DFT results

HSE12 run on VZnCd2Pb3 (C2/m) (remark: not the ground state) finished: DOS near EF (about ±0.2 eV) = 0.358 states/eV per atom, spin polarization near EF = -8.19 %, max. atomic spin moment ms = 2.986 μ_B
SevenNet-0 (machine-learned potential) run on ordered Fe₃Ga₀.₅Al₀.₅ (P4/mmm, tetragonal) finished: Hill-averaged shear modulus GH = 62.47 GPa, isotropic Young's modulus in the Voigt–Reuss–Hill (VRH) scheme = 168.7 GPa, elastic stiffness coefficient c11 = 224.2 GPa, elastic stiffness coefficient c12 = 170.8 GPa, elastic stiffness coefficient c13 = 166.8 GPa, elastic stiffness coefficient c33 = 228.6 GPa
PBEsol run on HgSb₂SeSCl₂ (Cm, monoclinic) finished: reflectance R at λ = 589 nm = 36.39 %, refractive index at 589 nm = 3.535, extinction coefficient k at 589 nm = 1.290, refractive index at 193 nm = 1.058, extinction coefficient k at 193 nm = 1.723
MACE-MPA-0+D3(BJ) (machine-learned potential) run on C₆H₁₇SbN₂O₅ (P1̄, triclinic) finished: Hill-averaged shear modulus GH = 5.29 GPa, isotropic Young's modulus in the Voigt–Reuss–Hill (VRH) scheme = 14.43 GPa, ν (Hill average) = 0.362
GAM run on ordered Sr₀.₅Ca₀.₅Cu₂O₃ (Pmm2, orthorhombic) finished: DOS near EF (about ±0.4 eV) = 0.311 states/eV per atom
HSE06 run on ordered Rb₀.₂₅Li₀.₇₅AlH (Pm, monoclinic), with the lattice vectors of RbLi₃Ga₄H₄ finished: calculated bandgap = 0.20 eV
r2SCAN run on B2 RhGa finished: DOS near EF (about ±0.2 eV) = 0.384 states/eV per atom, Fermi velocity averaged over the Fermi surface = 4.720 10⁵ m/s
r2SCAN run on Na₂BePbP₂ (P3m1, trigonal) finished: CBM effective mass = 0.43 m₀
r2SCAN run on VRu₅ZrN₇ (R3m, rhombohedral), with the lattice vectors of VTi₅ZrN₇ finished: net magnetization = 0.23 μB per atom
r2SCAN run on Ba2NiP2 (I4/mmm), at 3 GPa finished: net magnetization = 0.39 μB per atom
PBEsol run on CsCl-type scandium monoarsenide finished: E_f = -0.95 eV atom⁻¹ [experiment: ScAs (NaCl type, Fm-3m): formation enthalpy = -272.7 kJ/mol (298 K)]
HISS run on BeSe (P63/mmc), at 2 GPa finished: calculated min. direct gap = 3.767 eV, hole effective mass (harmonic mean over directions) = 0.370 m₀ [experiment: BeSe (zincblende, F-43m) at ambient pressure: smallest direct gap = 5.5 eV (direct gap at zone centre)]
r2SCAN+D3(BJ) run on TaSn3SSe7 (P3m1) finished: E_f = -0.54 eV atom⁻¹
PET-OMat-S (machine-learned potential) run on RhGa₂Al₆ (P6̄2m, hexagonal) finished: elastic stiffness coefficient c44 = 27.17 GPa, ν (Hill average) = 0.337, polycrystalline longitudinal sound velocity = 5.275 km/s, aggregate shear-wave velocity VS = 2.615 km/s, θD from the mean sound velocity = 342.0 K
LAK run on ZnZr₄In₅ (P4/mmm, tetragonal) (remark: doubtful: it includes the strain energy of another functional's geometry) finished: E_f = -0.22 eV atom⁻¹
PBEsol0 run on ZnIn₂GeAs₄ (I4̄2m, tetragonal), with the lattice vectors of ZnIn₂SnAs₄ finished: calculated min. direct gap = 0.971 eV